Simulation summary

ωB97M-V/SMD//B3LYP-D4 with 12 explicit outer waters gives the aqueous equilibrium [WO3(O2)]²⁻ + H2O2 ⇌ [WO(O2)2(OH)2]²⁻ (ligand, in any protonation state: peroxide) (remark: not checked against measurements, and ωB97M-V/SMD's mean absolute error on binding constants is 1.8 log units) a log_10 K (25 °C) of 3.7 and a standard free energy of reaction (ΔG°_r, 25 °C) of -21.0 kJ mol⁻¹.
ωB97M-V/SMD//B3LYP-D4 gives the second intermediate in the aqueous cleavage of the Si-O bond of SiF3-OGe(OH)3 (a cluster model of SiGe's oxide) by OH⁻ (3 further explicit waters, etchant at 1 mol/L, associative path; at this point: adduct) a Si-O Wiberg bond order (bond to the leaving group) of 0.55, an IAO atomic charge at the Si centre of 1.94 e and an IAO atomic charge on the departing O atom of -0.97 e.
rev-vdW-DF2 predicts that the reaction HCl* → Cl* + H* on Al/Sc-terminated Al3Sc(111) precovered with 8.6 Cl per nm² (lateral cell area: 1.16 nm²) (remark: this method missed its lab check on clean surfaces' barriers) has an intrinsic activation energy of the surface step, from the adsorbed reactant of 0.32 eV, an E_a,rev (from separately adsorbed products) of 1.71 eV and an E_TS − E(gas-phase reactant) of 0.14 eV.
r2SCAN+rVV10 predicts that the reaction NH3(g) → NH2* + H* (dissociative adsorption; NH2 goes to the Ga atom and H to the N atom) at two bonded surface atoms (bare Ga and bare N) on clean GaN(11-20) surface (lateral cell area of 1.14 nm²) (remark: this method missed its lab check on barriers) has an activation barrier from the adsorbed state of 1.38 eV, a ΔE‡ measured from the infinitely separated reactants of -0.39 eV and a reverse activation barrier E_a(rev) of 1.00 eV.
HISS gives Sc on Si's site in α-quartz SiO2 (P3221) (net spin 2 μB at charge +1 and 1 μB at charge 0, in a metastable form at charge +1) (remark: the same atoms are lower as another defect; the carrier changes its orbital on the way; such barriers missed their lab check, and real ones can be far lower) a Marcus barrier for valence-band hole capture by the 0 charge state of 0.04 eV.
DD-r2SCAN predicts that a gallium–oxygen divacancy in monoclinic gallium(III) oxide (lowest-energy configuration for each charge state) (remark: the supercell may bias an open shell's anisotropy; not checked against measurements) has a minimum principal component of the elastic dipole tensor for q = 0 (positive = expansive) of -9.7 eV, a middle principal value of the elastic dipole tensor P_ij at q = 0 (positive = expands the crystal) of -5.9 eV and a highest principal component of the elastic dipole tensor, P_max (charge state 0, positive for expansion of the host) of 2.1 eV.
rev-vdW-DF2 gives an adlayer of NH on Al/Ru-terminated RuAl(110) (1.01 nm² cell) (remark: not checked against measurements) an E_form per adsorbate (mean, 12.8 nm⁻², reference states NH3(g), H2(g)) of -0.12 eV.
PBE0-D3(BJ) predicts that the gas-phase reaction GeBr4 + H2O → GeBr3(OH) + HBr (remark: not checked against measurements; the barrier from the reactants' complex may be much higher) has an enthalpy of activation at 298 K (one step, relative to separated reactants) of 90.4 kJ mol⁻¹ and a S(TS) − ΣS(separated reactants) at 298 K and 1 bar, one step of -137 J/(mol K).
scalar-relativistic PBE0 gives an isolated pair of neutral S and Pd atoms (lowest electronic state found, head-on collision, by centre-of-mass energy) (remark: not checked against measurements) a minimum interatomic separation R_min in a collision at 1 eV of 1.654 Å, a minimum interatomic separation R_min in a collision at 3 eV of 1.584 Å, a minimum interatomic separation R_min in a collision at 10 eV of 1.437 Å, a minimum interatomic separation R_min in a collision at 30 eV of 1.243 Å, a minimum interatomic separation R_min in a collision at 100 eV of 1.003 Å and a minimum interatomic separation R_min in a collision at 300 eV of 0.789 Å.
r2SCAN+rVV10 predicts that the reaction [C2H3O2]* + Hf(OtBu)4 → OtBu* + [C2H3O2]Hf(OtBu)3* (Hf(OtBu)4 = tetrakis(tert-butoxo)hafnium) at a full inhibitor layer of acetic acid (bound by AcOH → C2H3O2* + ½ H2; 7.6 per nm²) on clean (0001) facet of Ru (slab cell with a surface area of 1.57 nm²) (remark: not checked against measurements; a surface atom is drawn up, over an unknown barrier; from a constrained structure, not a true saddle) has a transition-state level, with the zero of energy at the separated reactants of 6.22 eV and an E_a from the adsorbed state of 6.97 eV.
optB88-vdW//rev-vdW-DF2 predicts that the Si-terminated MoSi2(10-11) slab (hexagonal bulk structure) with SiClI3 adsorbed (remark: the same calculation in rev-vdW-DF2 missed its lab check on binding energies) has a harmonic ΔG_ads at 200 °C, 10 Pa of 0.52 eV, a harmonic ΔG_ads at 300 °C, 10 Pa of 0.79 eV and a harmonic ΔG_ads at 400 °C, 10 Pa of 1.05 eV.
HSE06 predicts that N on O's site in amorphous InGaZnO4 of low density (5.24 g/cm³) (at an O site originally bonded to Ga at 1.81 Å, Ga at 1.86 Å, Zn at 2.00 Å) (remark: a learned potential made the glass; not checked against measurements, and a related check on crystals missed; a single hole may be bound too weakly; one site in one model; includes a lasting rearrangement of the glass) has an effective electron–electron correlation energy U of 1.38 eV.
r2SCAN gives substitutional boron on the silicon site adjacent to substitutional carbon on the nitrogen site in beta-silicon nitride (charge +2, C1 symmetry, atom: the defect's C, with 1 N and 2 Si as neighbours) a highest single-atom vibrational wavenumber with all other atoms frozen of 1024 cm⁻¹, an Einstein wavenumber along the intermediate principal axis (all other atoms fixed) of 847 cm⁻¹ and a lowest principal Einstein frequency of the atom with the rest of the lattice held fixed of 558 cm⁻¹.
harmonic transition-state theory on RPBE//rev-vdW-DF2 gives AlH(CH3)2Cl_ads → AlH(CH3)2_ads + Cl_ads on aluminum-terminated Al3Ta(110) a log10 of the forward rate constant in s⁻¹ at 200 °C of 4.2, a log10 of the forward rate constant in s⁻¹ at 300 °C of 5.5, a log10 of the forward rate constant in s⁻¹ at 400 °C of 6.5 and a log10 of the reverse reaction rate per site in s⁻¹ at unit coverages and 300 °C of 6.5.
PBEsol on rescaled r2SCAN geometries predicts that a freestanding 0.18 nm (100) film of Cu (copper) (Fm-3m, #225) (thickness 1 ML, temperature 300 K, current direction [011]) (remark: not checked against measurements) has a G_ball/W of 3.23 G₀/nm, a ballistic conductance per unit area of 1.40 ×10¹⁵ S/m², a specific ballistic conductance (G/A) divided by its bulk value of 1.19 and a conductivity relative to bulk at the same constant relaxation time of 1.32.
r2SCAN on r2SCAN+rVV10 geometries predicts that a polar o-phase (Pca21) Hf0.5Zr0.5O2 (011) film with 8 layers of metal ions and vacuum on both sides (polar axis c, Hf and Zr in alternate planes, with 1 × (O replaced by NH) on each face per 37 Å² cell, faces named by its polarization as cut) (remark: not checked against measurements; the film left that phase as it relaxed, and what it became depends on the search) has an area-normalized excess energy ΔE/2A (average of both faces, relative to the crystal and free NH3 and H2O at 0 K) of 1.926 J/m² and a relative energy ΔE with the bulk m-phase (P21/c) and isolated NH3 and H2O at 0 K as reference states of 618.0 meV per cation.
rev-vdW-DF2 gives the CH3C(CH)CH2 adsorbate on Mo(321) a smallest bond length between C of the adsorbate and Mo of the surface of 2.11 Å, a smallest bond length between H of the adsorbate and Mo of the surface of 2.07 Å, a length of the longest C-C bond within the adsorbed species of 1.51 Å and an intra-adsorbate C–H bond length of 1.15 Å.
r2SCAN+rVV10 gives the band of the bend of SiH bonded to three Ge (mixed with the bend of SiH bonded to two Ge and Si; 2 modes per cell) at the reacting site before the step Si-H* + Hf(NMe2)4 → Si-Hf(NMe2)3* + HNMe2 on (2×1)-reconstructed Si0.5Ge0.5(100) surface with each dimer atom capped by a single H (A_cell = 1.2 nm²) (remark: one random arrangement of the alloy) an intensity-weighted mean harmonic frequency of 607 cm⁻¹ and a harmonic wavenumber ν̃ of the deuterated analogue (D instead of H) of 451 cm⁻¹.
r2SCAN predicts that the Fd-3m germanium host with indium impurities at 3.12% occupancy of the Ge site (1.4×10²¹ cm⁻³) (periodic array of neutral dopants, at the undoped r2SCAN lattice, conduction band edge taken at L) (remark: the same calculation in HSE06 missed its lab check) has a spin-orbit correction to the optical mass of the rigid-band host at equal hole concentration of 9 %.
r2SCAN on r2SCAN+rVV10 geometries predicts that a Hf atom (bonded to 4 F, and to 3 O of the surface) of intact adsorbed HfF4 on amorphous HfO2 with a surface OH density of 6.7 nm⁻² (surface concentration Γ = 0.84 nm⁻²) (remark: one small patch, and a learned potential made the glass) has a Bader atomic charge q(Hf) in the electronic ground state of 2.75 e, a Bader charge of Hf with the core hole (hole charge included) of 2.93 e and an adsorbate Bader electron gain in the core-hole state (overstates charge transfer) of 0.50.
rev-vdW-DF2 gives the elementary step HCN* + * → CH* + N* on W(110) a r(C···N) of the scissile bond in the transition structure of 2.00 Å, a magnitude of the imaginary frequency at the transition state in the rigid-slab approximation of 392 cm⁻¹, a net adsorbate charge at the transition state from Bader analysis of -1.76 e and a zero-point energy correction to the forward activation energy of -0.07 eV.
detailed balance with unit sticking on optB88-vdW//rev-vdW-DF2 gives cyclo[CH2CH2CH2CH2CH2] adsorbed on Co(0001) (remark: the same calculation in rev-vdW-DF2 missed its lab check on binding energies) a log10 of the thermal desorption rate constant k_des in s⁻¹ at 200 °C of 9.5, a log10 of the thermal desorption rate constant k_des in s⁻¹ at 300 °C of 10.5 and a log10 of the thermal desorption rate constant k_des in s⁻¹ at 400 °C of 11.2.
HSE06-D3//r2SCAN+rVV10 gives SiH4 adsorbed on the amorphous Al2O3 surface carrying 7.2 OH per square nanometre (molecularly adsorbed at 0.90 per nm²) (remark: not checked against measurements; one small patch, and a learned potential made the glass; the surface is metastable, as it has a lower form; a bond of the surface opens) an electronic adsorption energy ΔE_ads, exothermic negative of -0.53 eV.
ωB97M-V//ωB97X-D3(BJ) gives the gas-phase dissociative electron attachment e⁻ + dmbd → CH3CCH2⁻ + CH3CCH2 (parent molecule: 2,3-dimethyl-1,3-butadiene) (remark: not checked against measurements) a thermodynamic threshold (T = 0 K) of 3.97 eV.
PBE0-D3(BJ)//ωB97X-D3(BJ) gives gaseous CoCp(N2)⁺ (quartet, cation of: (cyclopentadienyl)(dinitrogen)cobalt) (remark: the doublet is spin-contaminated, so the true gap may differ much) an electronic energy of the doublet relative to the quartet of 0.36 eV.
RPBE on r2SCAN+rVV10 geometries gives single Nb atom on free-standing ML 1H-WS2 with one empty S column (remark: not checked against measurements) an E_b for penetration through the sheet, from the landing site of 4.46 eV.
r2SCAN predicts that substitutional aluminum on the zirconium site adjacent to substitutional fluorine on the oxygen site in monoclinic zirconium dioxide (P21/c, #14) (lowest-energy configuration for each charge state) (remark: not checked against measurements) has a defect relaxation volume for q = 0 of -2.5 Å³, a dE_f/dε for biaxial strain in the (001) plane, tension positive, q = 0 of 147 meV/% and a strain coefficient of the formation energy for uniaxial stress along [100], tension positive, charge state q = 0 of 12 meV/%.
DD-PBE0 gives O-vacancy defect in an a-In-Zn-O film composition of In:Zn = 1:5 (atomic) (E_F at CBM, ½O2 as reference state, 150-atom structure no. 3) (remark: a learned potential made the glass; not checked against measurements) a lowest defect formation energy over all sites, charge state 0 of 2.67 eV.
DD-PBE0 gives H interstitial in 2:2:1 (In:Ga:Zn) amorphous In-Ga-Zn oxide (E_F at CBM, ½H2 as reference state, 168-atom structure no. 5) (remark: a learned potential made the glass; not checked against measurements) a lowest defect formation energy over all sites, charge state +1 of -0.91 eV and a lowest formation energy over sites at charge -1, considering only hydride configurations at -1 of 0.02 eV.
scalar-relativistic LDA gives an isolated N⁰–Br⁰ atom pair (spin treatment: unrestricted, state: lowest found) (remark: unlike r2SCAN's) a 2M_S at R = 0.15 Å of 0.00, a 2M_S at R = 0.4 Å of 2 and a 2M_S at R = 0.6 Å of 0.00.
ωB97M(2)//PBE0-D3(BJ) gives the gas-phase reaction MoBr5 → MoBr4 + Br a bond dissociation enthalpy (BDE) at 298 K of 132.4 kJ mol⁻¹.
HSE06 ΔSCF on r2SCAN+rVV10 geometries gives an N atom (in C11H24HfN3; bonded to 2 C and Hf; N-C 1.45 Å, N-Hf 2.08 Å) of reacted HfCp(NMe2)3 (turned into C11H24HfN3 (with H from the slab, on O)) on anatase TiO2(001) hydroxylated to 4.7 terminal OH groups/nm² (surface concentration Γ = 0.78 nm⁻²) (remark: its lab check passed, but had no case like this; the real surface's full reconstruction is left out; other products may be lower) a N 1s BE (vs. E_vac of the adsorbate-free surface, one-point calibration to experiment) of 402.55 eV.